| compound | space group | system | method | remark | result |
|---|---|---|---|---|---|
| gas-phase reaction SiCl(CH3)3 + Si(NH2)3 → Si(CH3)3 + SiCl(NH2)3 | - | second reactant: a molecular model of a K centre, which is a threefold Si with an unpaired electron; surface modeled: silicon nitride | ωB97X-D3(BJ) | - | reaction entropy at 298 K and 1 bar -3.2 J/(mol K); zero-point contribution to the reaction enthalpy 1.8 kJ/mol |
| amorphous Ga-Zn oxide (Ga:Zn = 1:5) | - | O atom (bonded to 1 Ga and 2 Zn; 2.90 Å from the defect) (the higher in coupling of 2 such) at an O vacancy holding one H (charge -1; as H on metal; the missing O was bonded to 1 Ga and 2 Zn; nearest metals Zn at 1.8 Å, Zn at 2.1 Å, Zn at 2.7 Å, Zn at 2.7 Å and Ga at 2.9 Å) | HSE06 on r2SCAN geometries | such values missed their lab check; a learned potential made the glass; metals trap two of the electrons, and in HSE06 such forms are almost never as stable as charge +1; the sign means little, as η is near 1 | quadrupole coupling C_Q of ¹⁷O 4.67 MHz |
| am-Ga₂O₃ | - | O atom (bonded to 3 Ga; 3.38 Å from the defect) at interstitial H (charge +1; as a hydroxyl; nearest metals Ga at 2.3 Å, Ga at 2.4 Å, Ga at 2.5 Å, Ga at 2.7 Å and Ga at 3.1 Å) | HSE06 on r2SCAN geometries | such values missed their lab check; a learned potential made the glass | quadrupole coupling C_Q of ¹⁷O 4.09 MHz |
| amorphous Si3N4 with 4.3 NH2 and 4.3 NH per nm², carrying the product of Ru(chd)(CO)3 → Ru(chd)(CO)2* + CO | - | reaction Ru(chd)(CO)2* + H2 → Ru(chd)(CO)(H2)* + CO (with the co-reactant's H-H bond parted), 1.16 nm² cell, gas at 10 Pa | transition-state theory on ωB97M-V//r2SCAN+rVV10 | not checked against measurements; a lower path may exist; its edge-sharing tetrahedra may be unusually reactive; one patch of a glass that a learned potential made; the slab has a lower form; with estimated vibrations | log10 of the net rate per site in s⁻¹, ignoring competing reactions (150 °C) -13.6; log10 of the net rate per site in s⁻¹, ignoring competing reactions (250 °C) -10.3; log10 of the net rate per site in s⁻¹, ignoring competing reactions (350 °C) -8.0; log10 of the net rate per site in s⁻¹, ignoring competing reactions (450 °C) -6.4 |
| substitutional P on Ni sites at the Σ3 (111)[11̄0] STGB in CsCl-structured NiAl | - | 3.52 solute atoms per nm² | LAK + Landauer transport | the same calculation in r2SCAN missed its lab check on pure metals' clean boundaries; may not be converged | specific resistance added to the clean boundary's 0.494 fΩ m²; specific resistance 1.21 fΩ m²; mean electron reflection probability 56.7 %; Landauer conductance per area 0.4677 ×10¹⁵ S/m² |
| the gas-phase reaction TaCl4(OPh) → TaCl4 + OPh | - | - | PBE0-D3(BJ) | - | Ta-O distance to the leaving ligand in the reactant 1.859 Å; total Wiberg-Mayer bond order to the leaving ligand 1.04; relaxed force constant of the bond that breaks 423 N/m; Bader charge on the leaving ligand in the reactant -0.48 e; electronic dissociation energy to unrelaxed fragments 421 kJ/mol |
| Cs | P6₃/mmc | r2SCAN structure | r2SCAN with spin–orbit coupling + Boltzmann transport with a constant mean free path | not checked against measurements | transverse orbital magnetoresistance Δρ/ρ (averaged over three axes, with field times mean free path at 100 T nm) 0.89 %; transverse orbital magnetoresistance Δρ/ρ (averaged over three axes, with field times mean free path at 1000 T nm) 12 %; longitudinal orbital magnetoresistance Δρ/ρ (averaged over three axes, with field times mean free path at 100 T nm) 0.042 %; longitudinal orbital magnetoresistance Δρ/ρ (averaged over three axes, with field times mean free path at 1000 T nm) 0.59 % |
| dissociation of adsorbed C₂H₂ into 2 adsorbed CH on Mo(111) | - | - | rev-vdW-DF2 | not checked against measurements | reaction energy (each species adsorbed separately) 0.10 eV |
| amorphous In-Ga mixed oxide with a molar In-to-Ga ratio of 1:2 | - | In atom (bonded to 6 O; to 5 O without the defect; 4.00 Å from the defect) at interstitial H (charge -1; as a hydroxyl; nearest metals In at 2.6 Å, In at 2.8 Å, Ga at 2.9 Å, Ga at 3.0 Å and Ga at 3.4 Å) | r²SCAN | not checked against measurements; a learned potential made the glass; metals trap two of the electrons, and in HSE06 such forms are almost never as stable as charge +1; without the cell's charged background, about 0.2 eV higher per unit of positive charge; with the core hole its sign may differ | initial-state In 1s binding-energy shift (relative to its element's mean in the defect-free film) 0.08 eV; initial-state In 1s binding-energy shift (relative to the same atom without the defect) -0.35 eV |
| the gas-phase dissociative ionization e⁻ + Co(CO)2(NO)(OH2) → Co(CO)2(NO)⁺ + H2O + 2 e⁻ | - | - | r2SCAN-D4//ωB97X-D3(BJ) | not checked against measurements | thermochemical threshold energy at 0 K 8.71 eV |
| N at the symmetric (112̄4)[11̄00] tilt GB in Ru (hcp) | - | interstitial, 3.1 solute atoms per nm² | PBEsol + Landauer transport | the same calculation in r2SCAN missed its lab check on pure metals' clean boundaries; may not be converged | specific resistance added to the clean boundary's -0.142 fΩ m²; specific resistance 0.600 fΩ m²; mean electron reflection probability 51.2 %; Landauer conductance per area 0.8542 ×10¹⁵ S/m² |
| the gas-phase ligand exchange MoCl5 + AlI3 → MoCl4I + AlClI2 | - | - | collision theory for hard spheres 5 Å across | not checked against measurements; no saddle was found, and the real rate may be far lower | log10 of an upper bound on the rate constant in cm³ molecule⁻¹ s⁻¹ (100 °C, high-pressure limit) -9.8; log10 of an upper bound on the rate constant in cm³ molecule⁻¹ s⁻¹ (200 °C, high-pressure limit) -9.7; log10 of an upper bound on the rate constant in cm³ molecule⁻¹ s⁻¹ (300 °C, high-pressure limit) -9.7; log10 of an upper bound on the rate constant in cm³ molecule⁻¹ s⁻¹ (400 °C, high-pressure limit) -9.6 |
| amorphous AlF₃ (a-AlF₃) | - | reaction Al* + 3 F* + 3 HI(g) → Al vacancy + AlI3(g) + 3 HF(g) at a top Al atom (originally bonded to 5 F), 1.39 nm² cell | HSE06-D3(BJ)//r2SCAN+rVV10 | r2SCAN+rVV10 missed its lab check on which materials etch; one site of one small amorphous model | overall reaction energy per atom removed 4.49 eV |
| a-SiO₂ (4.1 OH/nm²) | - | O atom (in C7H9O2Si; bonded to C and Si) of the adsorbed product of the step O-SiPh(OMe)2* + H2O → O-SiPh(OH)(OMe)* + MeOH (earlier: SiPh(OMe)3 binds at O-H and loses OMe as MeOH), coverage 0.69 per nm² | HSE06 ΔSCF on r2SCAN+rVV10 geometries | not checked against measurements; one small patch, and a learned potential made the glass; the surface is metastable, as it has a lower form; the product may have lower forms | core-level O 1s binding-energy shift (relative to O bonded to C and Si in gaseous SiPh(OMe)3) 0.42 eV |
| single Pt atom on free-standing graphene with a V4 pore formed by removing a C atom together with its three nearest neighbours, 6 rim atoms each capped by one H | - | where it lands, in a periodic sheet of 74 atoms | r2SCAN+rVV10 | - | work function (on the atom's side) 4.26 eV |
| amorphous In-Ga mixed oxide with a molar In-to-Ga ratio of 3:1 | - | O atom (bonded to 4 In; 2.69 Å from the defect) at interstitial H (charge +1; as a hydroxyl; nearest metals In at 2.5 Å, In at 2.7 Å, In at 2.7 Å, In at 2.9 Å and In at 3.2 Å) | r²SCAN | such values missed their lab check; a learned potential made the glass | quadrupole coupling C_Q of ¹⁷O -2.47 MHz; field-gradient asymmetry η 0.75 |
| Ni₅Al₃ | Cmmm | 0.2 at.% excess Ni, with the a axis shorter than b | RPBE + dilute-defect thermodynamics | the same calculation in r2SCAN missed its lab check on diffusion in compounds | effective activation energy at 300 °C of diffusion by the Ni vacancy, formation plus migration (along a) 2.29 eV; effective activation energy at 300 °C of diffusion by the Ni interstitial, formation plus migration (along a) 3.76 eV |
| Co | Fm-3m | B trapped at a vacancy, ferromagnetic, B next to 12 Co, including the vacancy's formation, B taken from B2H6 with release of H2 | RPBE | not checked against measurements | solution energy (without zero-point energy) 1.19 eV; solution energy (with zero-point energy) 0.78 eV |
| cleavage reaction C₂H₂(a) → 2 CH(a) on the CHC-covered Rh(111) facet (3.0 CHC per square nanometre) | - | 1.01 nm² cell | RPBE//rev-vdW-DF2 | any barrier to entering the layer is left out | energy of the transition state relative to the gas-phase reactant -0.97 eV |
| one F atom replacing one O atom in amorphous In-Ga oxide (In:Ga atomic ratio 2:1) | - | charge +1, as a fluoride ion, with F bonded to Ga at 1.97 Å, In at 2.28 Å | r²SCAN | a learned potential made the glass | highest harmonic wavenumber of the defect's atoms, with the host held 370 cm-1; Bader charge of that F -0.80 e |
| (0001)-oriented wurtzite Al₀.₆₇Sc₀.₃₃N between shorted (110)-oriented rhodium electrodes | - | 8 cation planes thick, ordered alloy with zigzag chains of the rarer cation, fcc Rh strained to fit the film, abrupt single-domain model | HSE06 band edges on the r2SCAN+rVV10 line-up | this method missed its lab check; the electrode is strained by up to 5.0% | electron barrier (interface that the polarization points away from) 2.27 eV; electron barrier (interface that the polarization points toward) 1.33 eV; hole barrier (interface that the polarization points away from) 1.69 eV; hole barrier (interface that the polarization points toward) 2.63 eV |
| C_S in free-standing monolayer 1T-SnS₂ | - | - | r2SCAN+rVV10 | not checked against measurements | formation energy when neutral (from graphite and α-S) 5.06 eV |
| wurtzite GaN | - | point defect Mo_{Ga}, charge +1, 2 unpaired electrons, no free-carrier scattering, averaged over directions | PBEsol (partly with r2SCAN force constants) + T-matrix and Boltzmann transport | the same calculation in r2SCAN missed its lab check on dopants that give free carriers; the defect's scattering is probably a little low; leaves out scattering by the defect's spin or reorientation; from a small supercell, whose images affect the defect strongly | lattice thermal conductivity at 300 K (1e17 defects/cm³) 224 W/(m K); lattice thermal conductivity at 300 K (1e18 defects/cm³) 222 W/(m K); lattice thermal conductivity at 300 K (1e19 defects/cm³) 202 W/(m K); lattice thermal conductivity at 300 K (1e20 defects/cm³) 130 W/(m K); lattice thermal conductivity at 300 K (1e21 defects/cm³) 52.2 W/(m K) |
| a-HfO₂ with 6.7 OH/nm² | - | etch step *Hf + *OH + HI(g) → *Hf-I + H2O(g) (HI turning OH into H2O), 1.19 nm² cell | ωB97M-V//r2SCAN+rVV10 | not checked against measurements; one patch of a glass that a learned potential made | reaction energy (from the separated reactants to the separated products) -0.58 eV; reaction energy (from the separated reactants to the separated products, at the best site found) -0.68 eV; reaction energy (from the separated reactants to the adsorbed products, before desorption) -1.34 eV; desorption energy of the gaseous product 0.77 eV |
| Ru at the fcc Cu Σ9 (221)[11̄0] symmetric tilt GB | - | one solute atom per 0.77 nm² | GGA-PBEsol | the same calculation in r2SCAN missed its lab check | segregation energy from a substitutional site in bulk Cu (negative if bound) (most stable site) 0.01 eV |
| otherwise H-saturated Si(001)(2×1) | - | reaction Si3H8(g) → SiH(SiH3)2* + H* (dissociative adsorption; SiH(SiH3)2 goes to the Ge atom and H to the Si atom) at the two atoms of one dimer (bare Si and bare Ge), 2.36 nm² cell | r2SCAN+rVV10 | - | Si-Ge distance at the transition state (a bond that the reaction forms) 2.90 Å; H-Si distance at the transition state (a bond that the reaction forms) 1.60 Å; Si-H distance at the transition state (a bond that the reaction breaks) 1.75 Å; lower bound on the transition state's imaginary frequency 103 cm-1 |
| perovskite SrTiO3 with 1 C for Ti in 8 formula units | - | stress-free, space group P1, pseudocubic axes a ≤ b ≤ c, single domain at 0 K and fixed strain | LDA | the same calculation in r2SCAN+rVV10 missed its lab check; the cell is polar, so this may be a frozen ferroelectric's response; omits the quantum motion that keeps real SrTiO3 non-polar | lowest principal static permittivity 71.6; middle principal static permittivity 92.8; highest principal static permittivity 113 |
| gas-phase ligand exchange Ir(EtCp)(chd) + AlH3 → IrH(chd) + AlH2(EtCp) | - | chd: 1,3-cyclohexadiene | PW6B95-D3(BJ)//ωB97X-D3(BJ) | not checked against measurements | reaction enthalpy at 298 K 150.6 kJ/mol |
| a parallel bilayer of MoSe2 in AbA BcB stacking | - | sites lettered from the bottom, anions in capitals, in an applied vertical field D/ε0, positive upward, atoms held fixed, steps are vacuum above minus below, without the applied field's own drop | r2SCAN+rVV10 | not checked against measurements | electrostatic potential step at 2 V/nm 2176.8 mV |
| reaction Cu(hfac)2* → Cu(CF3C(O)CC(CF3)O)(hfac)* + H* on Al-terminated θ-CuAl2(001) precovered with 15.9 Al per nm² | - | 1.83 nm² cell, hfac: hexafluoroacetylacetonate | optB88-vdW//rev-vdW-DF2 | the same calculation in rev-vdW-DF2 missed its lab check on clean surfaces' barriers; only an estimate, as no saddle converged | energy of the transition state relative to the gas-phase reactant -2.55 eV |
| LiCu2Si | Fm-3m | r2SCAN structure | HSE | - | mean Fermi velocity 13.1 ×10⁵ m/s |
| polar orthorhombic (Pca21) ZrO2 | - | (111) film at 0% biaxial strain, single domain, axis 1 the long one and 3 along the polarization as counted from fluorite | r2SCAN+rVV10 | not checked against measurements | elastic constant C44 88 GPa; elastic constant C55 91 GPa; elastic constant C66 127 GPa |